DFT results

r2SCAN gives the W-O pair (W on Ru's site and interstitial O) in Ru [P63/mmc] (96-site supercell, 2.81 Å apart, sharing 3 host neighbours, O beside 4 Ru) a minimum O-Ru distance of 1.88 Å.